Calculated properties

| Compound | Case | Functional | Remark | Passivation energy with atoms taken from or released to H2 and Cl2 molecules, E_F at mid-gap of Si (negative exothermic) [eV] | Passivation reaction energy (negative if exothermic) from HCl (Fermi level at mid-gap of Si) [eV] |
|---|---|---|---|---|---|
| regular Si-Si bond with added H and Cl near the interface of nitrided SiO2 on Si(001) | 1.2 Å on the silicon side of interface no. 1 | HSE06 | one site in one model; not checked against measurements | -0.85 | 0.13 |